Q: What does r2SCAN ΔSCF on r2SCAN+rVV10 geometries give for an O atom (in C6H17HfN2O; bonded to H and Hf, and to Hf of the surface) of the adsorbed product of the step O-Hf(NEtMe)3* + H2O → O-Hf(NEtMe)2(OH)* + HNEtMe (earlier: Hf(NEtMe)4 binds at O-H and loses NEtMe as HNEtMe) on hydroxyl-covered monoclinic HfO2(-111) with OH densities of 2.3 nm⁻² (terminal) and 2.3 nm⁻² (bridging) (surface concentration Γ = 0.76 nm⁻²) (remark: not checked against measurements; the product may have lower forms)?
A: The core-level O 1s binding-energy shift (relative to O bonded to 2 H in gaseous H2O) is -2.58 eV, the initial-state part of the O 1s shift (relative to O bonded to 2 H in gaseous H2O) is 0.66 eV and the final-state (screening) part of the O 1s shift (relative to O bonded to 2 H in gaseous H2O) is -3.24 eV.

Task: estimate the HSE06 ΔSCF on r2SCAN geometries result for an O atom (neighbours Zn at 2.02 Å (which has 4 O), In at 2.15 Å (5 O), In at 2.17 Å (6 O), Zn at 2.23 Å (5 O); 3.23 Å from the defect) at an O vacancy holding one H (charge +1; as H on metal; the missing O was bonded to 2 In and 2 Zn; nearest metals Zn at 1.8 Å, In at 2.1 Å, In at 2.5 Å, Zn at 2.6 Å and In at 3.1 Å) in amorphous In-Ga-Zn oxide (In:Ga:Zn = 3:1:2) (remark: not checked against measurements; a learned potential made the glass; without the cell's charged background, about 0.2 eV higher per unit of positive charge).
Answer: core-level O 1s binding-energy shift (relative to its element's mean in the defect-free film) -0.15 eV

Task: estimate the HSE06 ΔSCF result for an O atom (bonded to 2 Si at 1.63 to 1.65 Å with an angle of 131°; 3.0 Å from the defect's centre; 0.9 Å into the amorphous SiO2 from the interface at the Si face (0001) of 4H-SiC) at a regular C-C bond with added H (charge -1; 0.5 Å into the 4H-SiC from the interface at the Si face (0001) of 4H-SiC) in a stack of atomistic model 4 of SiO2 on the basal planes of 4H-SiC (remark: atoms' shifts narrowly missed their lab check; one small model of the interface; the named bond stays whole, and another breaks).
Answer: core-level O 1s binding-energy shift (relative to the mean line inside the amorphous SiO2 without the defect) -1.30 eV

Q: What does HSE06 ΔSCF on r2SCAN+rVV10 geometries give for an O atom (in C6H20HfN3O3Sn; bonded to H and Sn; accepting an H bond from O) of the adsorbed product of the step Sn-O-H* + Hf(NMe2)4 → Sn-O-Hf(NMe2)3* + HNMe2 (earlier: SnCl4 binds at O-H and loses Cl as HCl, then H2O replaces the grafted group's Cl with OH, releasing HCl (three times)) on α-cristobalite SiO2(101) with 4.9 single silanols per nm² (coverage 0.61 per nm²) (remark: not checked against measurements; the product may have lower forms)?
A: The core-level O 1s binding-energy shift (relative to O bonded to 2 H in gaseous H2O) is -2.21 eV.

Task: estimate the r2SCAN ΔSCF on HSE06 geometries result for an O atom (bonded to 1 Si at 1.62 Å and 2 Hf at 2.14 to 2.17 Å; 0.5 Å into the amorphous HfO2 from the SiO2/HfO2 interface nearest the channel's upper face) in a stack of HfO2 on SiO2/Si(110) (remark: atoms' shifts narrowly missed their lab check; one small model of the interface; includes this model's interface dipole).
Answer: core-level O 1s binding-energy shift (relative to the mean line inside the amorphous SiO2 on the channel's upper face) -0.54 eV

Task: estimate the r2SCAN ΔSCF result for a hydroxyl's O at interstitial H (charge +1) in a-InZnO (In:Zn = 1:1) (remark: a learned potential made the glass; without the cell's charged background, about 0.2 eV higher per unit of positive charge; some sites aren't minima in HSE06; most sites include a lasting rearrangement of the glass).
Answer: core-level O 1s binding-energy shift (relative to its element's mean in the defect-free film, mean over 15 sites) 1.50 eV, core-level O 1s binding-energy shift (relative to its element's mean in the defect-free film, lowest of 15 sites) 0.65 eV, core-level O 1s binding-energy shift (relative to its element's mean in the defect-free film, highest of 15 sites) 2.15 eV, core-level O 1s binding-energy shift (relative to its element's mean in the defect-free film, mean over the 5 sites where it's bonded to 2 In and 1 Zn) 1.37 eV, core-level O 1s binding-energy shift (relative to its element's mean in the defect-free film, mean over the 4 sites where it's bonded to 3 In) 1.58 eV and core-level O 1s binding-energy shift (relative to its element's mean in the defect-free film, mean over the 3 sites where it's bonded to 1 In and 2 Zn) 1.79 eV

Task: estimate the LAK ΔSCF on r2SCAN geometries result for an O atom (neighbours Zn at 1.88 Å (which has 4 O), In at 2.15 Å (5 O), In at 2.21 Å (6 O), In at 2.49 Å (6 O)) in InGaZnO4 quenched into the amorphous state at 270 K ps⁻¹ (pristine structure from quench run 4) (remark: not checked against measurements; a learned potential made the glass).
Answer: core-level O 1s binding-energy shift (relative to its element's mean in the defect-free film) -0.39 eV

Q: What does r2SCAN ΔSCF give for the C_{N}-O_{i} associate in β-Si3N4 (charge -1, on the N site with 3 Si at 1.73 to 1.74 Å, atom: O with 1 C at 1.49 Å and 1 Si at 1.87 Å, part of the defect) (remark: such values missed their lab check)?
A: The core-level O 1s binding-energy shift (relative to O on N's site at charge +1) is -4.36 eV, the initial-state part of the O 1s shift (relative to O on N's site at charge +1) is -4.03 eV and the final-state (screening) part of the O 1s shift (relative to O on N's site at charge +1) is -0.33 eV.

Q: What does LAK ΔSCF on r2SCAN geometries give for an O atom (neighbours In at 2.07 Å (which has 5 O), In at 2.16 Å (6 O), In at 2.20 Å (6 O)) in a-InGaZnO (In:Ga:Zn = 5:1:6) (pristine structure from quench run 2) (remark: not checked against measurements; a learned potential made the glass)?
A: The core-level O 1s binding-energy shift (relative to its element's mean in the defect-free film) is -0.32 eV.

Task: estimate the r2SCAN ΔSCF on r2SCAN+rVV10 geometries result for an O atom (in C6H15O3Si; bonded to C and Si, and to Ir of the surface) of reacted Si(OEt)4 (split into C6H15O3Si (on Ir and O) and C2H5O (on Ir)) on p(2×2)-O/Ir(111) (0.25 ML, fcc hollow) (surface concentration Γ = 0.98 nm⁻²) (remark: not checked against measurements; other products may be lower).
Answer: core-level O 1s binding-energy shift (relative to O bonded to C and Si in gaseous Si(OEt)4, after adding the adsorbate-free surface's work function) 0.00 eV, initial-state part of the O 1s shift (relative to O bonded to C and Si in gaseous Si(OEt)4, after adding the adsorbate-free surface's work function) 2.63 eV and final-state (screening) part of the O 1s shift (relative to O bonded to C and Si in gaseous Si(OEt)4, after adding the adsorbate-free surface's work function) -2.63 eV

Task: estimate the HSE06 ΔSCF on r2SCAN geometries result for an O atom (of a hydroxyl; neighbours In at 2.21 Å (which has 6 O), In at 2.25 Å (6 O), In at 2.41 Å (7 O); H at 0.973 Å; 0.97 Å from the defect) at interstitial H (charge +1; as a hydroxyl; nearest metals In at 2.7 Å, In at 2.8 Å, In at 2.8 Å, Ga at 3.0 Å and In at 3.2 Å) in amorphous In-Ga oxide (In:Ga = 3:1) (remark: a learned potential made the glass; includes a lasting rearrangement of the glass; without the cell's charged background, about 0.2 eV higher per unit of positive charge).
Answer: core-level O 1s binding-energy shift (relative to its element's mean in the defect-free film) 1.44 eV

Q: What does PBEsol ΔSCF on r2SCAN geometries give for the O_{i} defect in bixbyite In2O3 (charge 0, atom: O with 1 O at 1.50 Å and 3 In at 2.13 to 2.23 Å, bonded to the defect's own O) (remark: such values missed their lab check)?
A: The core-level O 1s binding-energy shift (relative to the perfect crystal) is 2.01 eV.

Q: What does r2SCAN ΔSCF on HSE06 geometries give for an O atom (bonded to 2 Si at 1.60 to 1.61 Å with an angle of 123°; 5.7 Å into the amorphous SiO2 from the interface) in a stack of (001)Ge/SiO2 structure (remark: atoms' shifts narrowly missed their lab check; one small model of the interface)?
A: The core-level O 1s binding-energy shift (relative to the mean line inside the amorphous SiO2) is -0.05 eV.

Task: estimate the HSE06 ΔSCF on r2SCAN geometries result for an O atom (neighbours Ga at 1.89 Å (which has 5 O), In at 2.13 Å (5 O), In at 2.14 Å (6 O)) in a-InGaO (In:Ga = 1:1) (pristine structure from quench run 4) (remark: not checked against measurements; a learned potential made the glass).
Answer: core-level O 1s binding-energy shift (relative to its element's mean in the defect-free film) -0.86 eV

Task: estimate the r2SCAN ΔSCF on r2SCAN+rVV10 geometries result for an O atom (in C2H5O3Zn; bonded to 2 O) of the adsorbed product of the step O-ZnEt* + O3 → O-Zn(CH2CH2-OOOH)* (earlier: ZnEt2 binds at O-H and loses Et as C2H6) on hydroxylated w-ZnO(0001) with a bridging OH coverage of 5.6 nm⁻² (surface concentration Γ = 0.92 nm⁻²) (remark: not checked against measurements; the slab has an unscreened polarization field; the product may have lower forms; less sure, as electrons probably drifted into a level that the hole pulls down).
Answer: core-level O 1s binding-energy shift (relative to O bonded to 2 O in gaseous O3) -9.28 eV and final-state (screening) part of the O 1s shift (relative to O bonded to 2 O in gaseous O3) -3.23 eV

Q: What does HSE06 ΔSCF on r2SCAN geometries give for an O atom (of a hydroxyl; neighbours Ga at 1.94 Å (which has 5 O), Ga at 1.97 Å (5 O); H at 0.968 Å; 0.97 Å from the defect) at interstitial H (charge +1; as a hydroxyl; nearest metals Ga at 2.4 Å, Ga at 2.5 Å, Ga at 3.0 Å, Ga at 3.3 Å and Ga at 3.4 Å) in amorphous Ga2O3 (remark: a learned potential made the glass; without the cell's charged background, about 0.2 eV higher per unit of positive charge)?
A: The core-level O 1s binding-energy shift (relative to its element's mean in the defect-free film) is 1.76 eV.

Task: estimate the PBEsol ΔSCF on HSE06 geometries result for an O atom (bonded to 1 Ga at 1.85 Å and 2 Al at 1.88 to 1.92 Å; 1.1 Å into the amorphous Al2O3 from the interface) in a stack of Al2O3 on Ga-terminated GaAs(001) (remark: atoms' shifts narrowly missed their lab check; one small model of the interface).
Answer: core-level O 1s binding-energy shift (relative to the mean line inside the amorphous Al2O3) -1.05 eV, initial-state part of the O 1s shift (relative to the mean line inside the amorphous Al2O3) -0.16 eV and final-state (screening) part of the O 1s shift (relative to the mean line inside the amorphous Al2O3) -0.89 eV

Task: estimate the r2SCAN ΔSCF result for an O atom (neighbours Ga at 1.83 Å (which has 4 O), Ga at 1.89 Å (5 O), Zn at 2.16 Å (4 O); 2.3 Å from the defect) at an O vacancy holding two H (charge 0; as two H on metals; the missing O was bonded to 3 Ga; nearest metals Ga at 1.8 Å, Ga at 2.0 Å, Ga at 2.4 Å, Ga at 2.8 Å and Zn at 3.2 Å) in amorphous In-Ga-Zn oxide (In:Ga:Zn = 1:4:1) (remark: not checked against measurements; a learned potential made the glass).
Answer: core-level O 1s binding-energy shift (relative to its element's mean in the defect-free film) -0.39 eV

Q: What does HSE06 ΔSCF give for an O atom (bonded to 1 Al at 1.80 Å and 2 Hf at 2.00 to 2.28 Å; 4.4 Å from the defect's centre; 1.4 Å into the amorphous HfO2 from the interface) at an O vacancy (charge +2; 1.0 Å into the amorphous Al2O3 from the interface) in a stack of all-amorphous HfO2-on-Al2O3 stack (remark: atoms' shifts narrowly missed their lab check; one small model of the interface; includes a wider rearrangement of the stack)?
A: The core-level O 1s binding-energy shift (relative to the same atom without the defect) is 0.40 eV.

Q: What does PBEsol ΔSCF on r2SCAN geometries give for the La_{Sr} defect in antiferrodistortive SrTiO3 (charge +1, atom: O with 2 Ti at 1.96 to 1.99 Å, 1 La at 2.58 Å and 3 Sr at 2.73 to 2.97 Å, 2.6 Å from the defect) (remark: such values missed their lab check)?
A: The core-level O 1s binding-energy shift (relative to the same site in the perfect crystal) is 0.04 eV and the core-level O 1s binding-energy shift (relative to the mean over O's sites in the perfect crystal) is 0.04 eV.

Q: What does HSE06 ΔSCF on r2SCAN geometries give for C on Al's site next to C on Al's site in alpha-Al2O3 [R-3c] (charge -2, atom: O with 1 C at 1.42 Å and 3 Al at 1.92 to 2.20 Å, 1.4 Å from the defect) (remark: such values missed their lab check)?
A: The core-level O 1s binding-energy shift (relative to the perfect crystal) is 1.13 eV.

Q: What does PBEsol ΔSCF on HSE06 geometries give for an O atom (bonded to 2 Si at 1.60 to 1.74 Å with an angle of 120°; 2.3 Å from the defect's centre; 0.6 Å into the amorphous SiO2 from the interface) at interstitial H (charge -1; at the interface) in a stack of model 2 of the SiO2/Si(001) interface (remark: atoms' shifts narrowly missed their lab check; one small model of the interface)?
A: The core-level O 1s binding-energy shift (relative to the mean line inside the amorphous SiO2 without the defect) is -2.05 eV, the initial-state part of the O 1s shift (relative to the mean line inside the amorphous SiO2 without the defect) is -0.85 eV and the final-state (screening) part of the O 1s shift (relative to the mean line inside the amorphous SiO2 without the defect) is -1.20 eV.

Task: estimate the LAK ΔSCF on r2SCAN geometries result for an O atom (of a hydroxyl; neighbours In at 2.13 Å (which has 5 O), In at 2.37 Å (5 O), In at 2.45 Å (6 O); H at 0.980 Å; 0.98 Å from the defect) at interstitial H (charge -1; as a hydroxyl; nearest metals In at 2.4 Å, Zn at 2.5 Å, In at 2.5 Å, In at 2.8 Å and In at 2.9 Å) in amorphous In-Ga-Zn oxide (In:Ga:Zn = 4:1:1) (remark: a learned potential made the glass; metals trap two of the electrons, and in HSE06 such forms are almost never as stable as charge +1; includes a lasting rearrangement of the glass; without the cell's charged background, about 0.2 eV higher per unit of positive charge).
Answer: core-level O 1s binding-energy shift (relative to its element's mean in the defect-free film) 1.44 eV

Q: What does HSE06 ΔSCF on r2SCAN geometries give for an O atom (neighbours In at 2.05 Å (which has 5 O), In at 2.10 Å (6 O), In at 2.19 Å (6 O); H at 2.28 Å; 2.28 Å from the defect) at interstitial H (charge -1; as H on metal; nearest metals In at 1.9 Å, In at 2.0 Å, In at 2.2 Å, In at 3.2 Å and Zn at 3.3 Å) in amorphous In-Zn oxide (In:Zn = 5:1) (remark: not checked against measurements; a learned potential made the glass; usually not the lowest form at this charge; without the cell's charged background, about 0.2 eV higher per unit of positive charge)?
A: The core-level O 1s binding-energy shift (relative to its element's mean in the defect-free film) is -0.65 eV.

Q: What does LAK ΔSCF on r2SCAN geometries give for an O atom (bonded to 2 Al at 1.67 to 1.70 Å with an angle of 149°; 5.4 Å into the amorphous Al2O3 from the electrode's outer plane) in a stack of amorphous Al2O3 between Mo(110) electrodes (remark: atoms' shifts narrowly missed their lab check; one small model of the interface; the stack has a lower, rebuilt form; the shift's zero is unsure by a few tenths of an eV)?
A: The core-level O 1s binding-energy shift (relative to the mean line 3 to 5.5 Å from the metal in the amorphous Al2O3) is -0.68 eV.

Task: estimate the LAK ΔSCF on r2SCAN geometries result for an O atom (neighbours Ga at 1.90 Å (which has 3 O), In at 2.07 Å (5 O), In at 2.33 Å (6 O), In at 2.40 Å (5 O); 2.42 Å from the defect) at an O vacancy (charge 0; the missing O was bonded to 2 In and 1 Ga; nearest metals Ga at 1.6 Å, In at 1.8 Å, In at 1.9 Å, In at 3.1 Å and Ga at 3.3 Å) in a-InGaZnO (In:Ga:Zn = 4:2:3) (remark: not checked against measurements; a learned potential made the glass).
Answer: core-level O 1s binding-energy shift (relative to its element's mean in the defect-free film) 0.33 eV

Task: estimate the r2SCAN ΔSCF on HSE06 geometries result for an O atom (bonded to 2 Al at 1.79 to 1.83 Å and 1 Zn at 2.11 Å; 4.1 Å from the defect's centre; 0.6 Å into the amorphous Al2O3 from the interface) at an O vacancy with 2 N in place of 2 O beside it (charge +2; 1.2 Å into the amorphous Al2O3 from the interface) in a stack of amorphous Al2O3 on amorphous InGaZn4O7 (remark: atoms' shifts narrowly missed their lab check; one small model of the interface; includes a wider rearrangement of the stack; includes this model's interface dipole).
Answer: core-level O 1s binding-energy shift (relative to the mean line inside the amorphous InGaZn4O7 without the defect) 1.09 eV

Q: What does PBEsol ΔSCF on HSE06 geometries give for an O atom (bonded to 2 Hf at 1.93 to 1.96 Å with an angle of 121°; 5.2 Å from the defect's centre; 0.3 Å into the monoclinic HfO2 from the interface) at interstitial H (charge -1; 1.3 Å into the amorphous SiO2 from the interface) in a stack of m-HfO2(001) on a-SiO2 (remark: atoms' shifts narrowly missed their lab check; one small model of the interface)?
A: The core-level O 1s binding-energy shift (relative to the mean line inside the monoclinic HfO2 without the defect) is -0.97 eV, the initial-state part of the O 1s shift (relative to the mean line inside the monoclinic HfO2 without the defect) is -1.07 eV and the final-state (screening) part of the O 1s shift (relative to the mean line inside the monoclinic HfO2 without the defect) is 0.10 eV.

Q: What does HSE06 ΔSCF on r2SCAN geometries give for an O atom (neighbours Ga at 1.83 Å (which has 4 O), Ga at 1.85 Å (4 O), Zn at 1.99 Å (5 O); 2.86 Å from the defect) at an O vacancy holding one H (charge +1; as H on metal; the missing O was bonded to 1 In, 2 Ga and 1 Zn; nearest metals Zn at 1.9 Å, In at 2.0 Å, Ga at 2.4 Å, Ga at 2.9 Å and Ga at 3.2 Å) in amorphous In-Ga-Zn oxide (In:Ga:Zn = 1:2:1) (remark: not checked against measurements; a learned potential made the glass; includes a lasting rearrangement of the glass; without the cell's charged background, about 0.2 eV higher per unit of positive charge)?
A: The core-level O 1s binding-energy shift (relative to its element's mean in the defect-free film) is 0.55 eV.

Task: estimate the PBEsol ΔSCF on HSE06 geometries result for the mean line of the regular O atoms inside the amorphous SiO2 in a stack of amorphous Y2O3 on amorphous SiO2 (remark: one small model of the interface; includes this model's interface dipole).
Answer: core-level O 1s binding-energy shift (relative to the mean line inside the amorphous Y2O3) 3.19 eV

Q: What does LAK ΔSCF on r2SCAN geometries give for an O atom (of a hydroxyl; neighbours Zn at 2.02 Å (which has 5 O), In at 2.29 Å (5 O), In at 2.34 Å (4 O); H at 0.985 Å; 0.99 Å from the defect) at interstitial H (charge -1; as a hydroxyl; nearest metals Zn at 2.4 Å, In at 2.5 Å, In at 2.5 Å, In at 2.6 Å and In at 2.9 Å) in a-InGaZnO (In:Ga:Zn = 2:3:1) (remark: a learned potential made the glass; metals trap two of the electrons, and in HSE06 such forms are almost never as stable as charge +1; includes a lasting rearrangement of the glass; without the cell's charged background, about 0.2 eV higher per unit of positive charge)?
A: The core-level O 1s binding-energy shift (relative to its element's mean in the defect-free film) is 0.44 eV.

Q: What does r2SCAN ΔSCF on r2SCAN+rVV10 geometries give for an O atom (in Cl3OW; bonded to W) of reacted WOCl4 (split into Cl3OW (on O and Ru) and Cl (on Ru)) on Ru(0001) with a quarter monolayer of atomic oxygen adsorbed at hcp hollows in a (2×2) arrangement (surface concentration Γ = 0.99 nm⁻²) (remark: not checked against measurements; other products may be lower)?
A: The core-level O 1s binding-energy shift (relative to O bonded to W in gaseous WOCl4, after adding the adsorbate-free surface's work function) is -3.57 eV, the initial-state part of the O 1s shift (relative to O bonded to W in gaseous WOCl4, after adding the adsorbate-free surface's work function) is -0.98 eV and the final-state (screening) part of the O 1s shift (relative to O bonded to W in gaseous WOCl4, after adding the adsorbate-free surface's work function) is -2.59 eV.